r2SCAN+rVV10 predicts that hexagonal vanadium diboride (10-11) on olivine-type beryllium aluminate (100) (remark: this method failed a lab check: work of separation) has an ideal work of separation of 1.45 J/m2.
r2SCAN+rVV10 predicts that CrB-type nickel monoboride (111) on tetragonal SrAu2O4 (100) has a minimum distance across the interface d_min of 1.29 Å and an interface dipole (ID) of -0.45 eV.
HSE06 gives Sc in place of Ga or In at the interface of In0.25Ga0.75N on GaN(0001) (2.85×10¹⁴ per cm²) (remark: a nearly equal site gives another shift) a substitutional impurity energy on the gallium site in the bulk region of GaN, referenced to the principal interface site of 0.09 eV, an E(Ga site, 1st atomic layer of GaN) − E(main interface site) of -0.01 eV, a site energy when replacing indium in the second atomic layer of In0.25Ga0.75N, with the main interface site taken as zero of 0.00 eV and a substitutional impurity energy on the indium site in the bulk region of In0.25Ga0.75N, referenced to the principal interface site of 0.02 eV.
r2SCAN+rVV10 with HSE06 band edges gives the MgCu2-type HfMo2 (100)/orthorhombic copper antimony disulfide (100) contact (remark: this method failed a lab check: a barrier's change between two metals on one substrate) an n-type SBH of 0.81 eV and a p-type SBH of 0.83 eV.
r2SCAN+rVV10 with HSE06 band edges predicts that a cubic gallium phosphide (110)/cubic thorium dioxide (110) junction has an Ev(GaP) - Ev(ThO2) of 2.91 eV and an Ec(GaP) - Ec(ThO2) of -0.91 eV.
r²SCAN gives interstitial hydrogen segregated at the TiSi(010)/Si(110) interface (1.59×10¹⁴/cm²) (remark: an idealized interface; this method failed its lab check) an electron injection barrier at the contact of 0.35 eV and a hole Schottky barrier height of 0.43 eV.
r2SCAN+rVV10 with HSE06 band edges predicts that a tetragonal barium titanate (110)/cubic gallium arsenide (110) junction has an Ev(BaTiO3) - Ev(GaAs) of -3.26 eV and an Ec(BaTiO3) - Ec(GaAs) of -1.28 eV.
r2SCAN+rVV10 with HSE06 band edges predicts that a rhombohedral calcium hexafluoroplatinate (01-12)/1:2 ordered perovskite barium magnesium niobate (0001) junction has an Ev(CaPtF6) - Ev(Ba3MgNb2O9) of -2.64 eV and an Ec(CaPtF6) - Ec(Ba3MgNb2O9) of -2.25 eV.
r²SCAN gives cobalt in aluminum at 850 K a grain-boundary segregation free energy ΔG_seg of -0.691 eV, an E_seg at the most stable site of -1.094 eV and a solute relaxation volume of -10.993 Å^3.
r²SCAN gives a ScCu contact on indium arsenide (110) an interface energy per unit area of -1.16 J/m2.
r2SCAN+rVV10 with HSE06 band edges gives 1L-gallium selenide/1L-W0.75Mo0.25Se2 (remark: this method failed a lab check: barrier for holes) an Ev(Mo0.25W0.75Se2) - Ev(GaSe) of 1.004 eV.
r2SCAN+rVV10 predicts that a film of palladium (111) on TiO2-terminated barium titanate (001) (cubic perovskite type) (remark: this method failed a lab check: a work of adhesion's change between two substrates) has an ideal work of separation of 1.49 J/m2, a metal–substrate work of adhesion Wa (not exceeding 2σ_metal) of 1.49 J/m2 and a wetting angle θ of 102 degrees.
r2SCAN+rVV10 with HSE06 band edges gives a film of rhodium (001) on bismuth oxide (010) (bismite type) an n-type SBH of 1.44 eV.
r2SCAN+rVV10 predicts that a film of platinum (111) on magnesium silicon nitride (010) (β-NaFeO2 type) (remark: this method failed its lab check) has an ideal work of separation of 2.25 J/m2, a metal–substrate work of adhesion Wa (not exceeding 2σ_metal) of 2.25 J/m2 and a wetting angle θ of 86 degrees.
r2SCAN+rVV10 predicts that Fm-3m Pb(110) on I23 Bi12GeO20(110) (remark: this method failed a lab check: work of separation) has an ideal work of separation of 0.54 J/m2.
r2SCAN+rVV10 predicts that chalcopyrite silver gallium telluride (101) on tetragonal CsAgO (110) has an ideal work of separation of 0.34 J/m2, a minimum distance across the interface d_min of 2.29 Å and an interface dipole (ID) of 2.12 eV.
r2SCAN+rVV10 gives Pm-3n Mo3Ge(100) on P21/c LaVO4(001) a minimum distance across the interface d_min of 2.04 Å and an interface dipole (ID) of -0.05 eV.
r2SCAN+rVV10 with HSE06 band edges gives a t-HfO2 (001)/cubic ruthenium disulfide (100) junction an Ev(HfO2) - Ev(RuS2) of -2.41 eV and an Ec(HfO2) - Ec(RuS2) of 2.14 eV.
r2SCAN+rVV10 gives hexagonal nickel antimonide (10-10) on B3 aluminum antimonide (110) a minimum distance across the interface d_min of 2.53 Å and an interface dipole (ID) of 0.25 eV.
r2SCAN+rVV10 predicts that monoclinic AlGa3N4 (010) [wurtzite (11-20)] on orthorhombic bismuth tantalate (010) has an ideal work of separation of 1.32 J/m2, a minimum distance across the interface d_min of 1.86 Å and an interface dipole (ID) of 2.19 eV.
HSE06 gives a cubic gallium arsenide (100)/cubic zinc selenide (100) junction, fit 2 (remark: this method missed its lab check) an Ec(GaAs) - Ec(ZnSe) of -0.43 eV. Measurements on the interface of GaAs with ZnSe find a conduction band offset of 150 meV (ZnSe's edge is the higher, film, MBE ZnSe on n-type GaAs; varies with growth conditions, tunable pump photoreflectance).
r2SCAN+rVV10 predicts that P63/mcm Sc5Si3(0001) on Fd-3m C(111) has a minimum distance across the interface d_min of 2.10 Å.
r2SCAN+rVV10 with HSE06 band edges gives the orthorhombic CaAg (111)/wurtzite-derived Mg2PN3 (100) contact (remark: this method failed a lab check: a barrier's change between two metals on one substrate) an n-type SBH of 2.46 eV and a p-type SBH of 2.69 eV.
HSE06 predicts that Sb impurity on the Si site at the Al(001)/Si(001) interface (1.69×10¹⁴/cm²) (remark: the contact is strongly strained; a lone dopant may differ; an idealized interface; the same calculation in r2SCAN failed its lab check) has a relative energy when substituting for Si in the bulk-like region of Si (main interface site = 0) of 1.37 eV, a ΔE (substituting for Si in Si atomic layer 3, relative to the main interface site) of 0.63 eV and an energy on the substitutional site in the first atomic layer of Si relative to the main interface site of 0.00 eV.
r2SCAN+rVV10 predicts that hexagonal tantalum disilicide (0001) on rhombohedral Sb2Te2Se (0001) (remark: this method failed a lab check: work of separation) has an ideal work of separation of 0.91 J/m2.
r2SCAN+rVV10 gives Ga(010) on TaN(001) (rock salt structure) a wetting angle θ of 61 degrees and an interfacial distance of 1.77 Å.
r2SCAN+rVV10 predicts that P-6m2 NbN(10-11) on P21/c As2S3(010) (remark: this method failed a lab check: work of separation) has an ideal work of separation of 2.87 J/m2.
r2SCAN+rVV10 with HSE06 band edges predicts that a cubic aluminum arsenide (111)A/cubic indium phosphide (111)B junction, fit 3 (remark: not checked against measurements) has an Ev(AlAs) - Ev(InP) of -0.20 eV and an Ec(AlAs) - Ec(InP) of 0.40 eV.
r2SCAN+rVV10 predicts that tetragonal magnesium fluoride (100) on body-centered cubic molybdenum (110) (remark: this method missed its lab check) has a film's through-thickness static dielectric constant κ of 5.36.
r²SCAN gives crystalline NbZrN2 on amorphous Al2O3 with 7 O/nm² between them (remark: a learned potential made the glass; this method failed its lab check) a metal gate effective work function of 5.166 eV.
r2SCAN+rVV10 with HSE06 band edges gives a film of thallium (0001) on lanthanum gallate (120) (orthorhombic perovskite type) an n-type SBH of 1.93 eV.
r2SCAN+rVV10 predicts that orthorhombic ZrPtGe (001) on wurtzite-stannite Cu2CdSiSe4 (010) has a minimum distance across the interface d_min of 2.46 Å and an interface dipole (ID) of -0.05 eV.